First-principles data

1. HfZr2Pd intermetallic (#123): DFT-r2SCAN density of states N(E) averaged over approximately EF ± 0.2 eV 0.869 states/eV per atom, mean magnitude of the group velocity on the Fermi surface 3.293 10⁵ m/s, isotropically averaged Drude plasma energy 3.927 eV, in-plane Drude plasma frequency 4.078 eV, ρ × λ (directional average) 13.09 10⁻¹⁶ Ω m², bulk resistivity × MFP, basal plane 12.57 10⁻¹⁶ Ω m²
2. PdPtSn4 intermetallic (#123): HISS+SOC density of states N(E) averaged over approximately EF ± 0.2 eV 0.230 states/eV per atom
3. In4NAs2P (#160): DFT-HSE06 density of states N(E) averaged over approximately EF ± 0.2 eV 0.054 states/eV per atom
4. Ir3CuAl4 (P4/mmm): LDA (VWN) density of states N(E) averaged over approximately EF ± 0.2 eV 0.333 states/eV per atom